Rb2TaNbS6 in Imm2 was studied in MACE-MPA-0+D3(BJ) (machine-learned potential) (remark: doubtful: it relaxed to a cell whose proportions differ from the given one's by over 8%), where its heat of formation equals -1.1 eV atom⁻¹. Tl2SrPbBr6 in R3 was studied in r²SCAN, where its heat of formation equals -1.5 eV atom⁻¹. Within PET-OMat-S (machine-learned potential), monoclinic molybdenum platinum germanide MoPtGe in P2₁/m, no. 11 is found to have a heat of formation of -0.2 eV atom⁻¹. Within HSE06, tetragonal aluminum nickel phosphide AlNiP in P4/nmm, no. 129 is found to have a heat of formation of -0.5 eV atom⁻¹. Within LDA, CaIn2O4 in Fd-3m (remark: doubtful: it includes the strain energy of another functional's geometry) is found to have a heat of formation of -2.3 eV atom⁻¹. Within HSE06, tetragonal Ag-Cu compound Ag₂Cu in I4/mcm, no. 140 is found to have a heat of formation of 0.1 eV atom⁻¹. tetragonal scandium titanium phosphide ScTiP₂ in P4/mmm, no. 123 was studied in HSE06, where its heat of formation equals -1.4 eV atom⁻¹. cubic titanium iridium germanide TiIrGe in F4̄3m, no. 216 was studied in LDA, where its heat of formation equals -0.6 eV atom⁻¹. monoclinic Sc₂YLaGe₂O₁₀ in C2, no. 5 was studied in GGA-PBEsol, where its heat of formation equals -2.9 eV atom⁻¹. Within GGA-PBEsol, TiCuZn in P4mm is found to have a heat of formation of -0.1 eV atom⁻¹. CaIrSn3 in I4mm was studied in SG4, where its heat of formation equals -0.5 eV atom⁻¹. hexagonal calcium niobium oxide Ca₄Nb₂O₉ in P6₃/m, no. 176 was studied in GGA-PBEsol, where its heat of formation equals -3.0 eV atom⁻¹. Within HSE06, tetragonal In-Au-Bi compound In₃AuBi₄ in I4̄2m, no. 121 is found to have a heat of formation of 0.1 eV atom⁻¹. In6PSb5 in P3m1 was studied in r2SCAN+SOC (remark: doubtful: it includes the strain energy of another functional's geometry), where its heat of formation equals -0.2 eV atom⁻¹. Ag2HgGeSe2Te2 in Fmm2 was studied in r²SCAN, where its heat of formation equals -0.2 eV atom⁻¹. Within mBEEF, cubic strontium zirconium fluoride SrZrF₆ in Fm3̄m, no. 225 is found to have a heat of formation of -4.1 eV atom⁻¹. orthorhombic cadmium tin telluride Cd₄SnTe₅ in Imm2, no. 44 was studied in r²SCAN, where its heat of formation equals -0.4 eV atom⁻¹. Within LDA, trigonal Ni-Au-Ag-In compound NiAuAgIn₂ in P3m1, no. 156 is found to have a heat of formation of 0.0 eV atom⁻¹. orthorhombic Ag-Pt compound Ag₃Pt₅ in Amm2, no. 38 was studied in GGA-PBEsol, where its heat of formation equals 0.1 eV atom⁻¹. Within AM05, rhombohedral lead cadmium sulfide PbCd₅S₆ in R3, no. 146 is found to have a heat of formation of -0.5 eV atom⁻¹. Within HSE06, hexagonal magnesium cobalt manganese oxide MgCoMn₃O₈ in P6₃mc, no. 186 (remark: not the ground state) is found to have a heat of formation of -1.9 eV atom⁻¹. tetragonal copper titanium phosphide CuTiP₂ in P4/nmm, no. 129 was studied in LDA, where its heat of formation equals -0.7 eV atom⁻¹. hexagonal Zr-Cd compound Zr₂Cd in P6₃/mmc, no. 194 was studied in vdW-DF-cx, where its heat of formation equals 0.0 eV atom⁻¹. Within HSE06, CuGePSe in R3m is found to have a heat of formation of -0.2 eV atom⁻¹.